{"compound": "cubic Na3Sb", "method": "HSE06", "calculated VBM–CBM gap [eV]": 1.1, "observed": "Na3Sb (α, P63/mmc): band gap 1.1 eV"}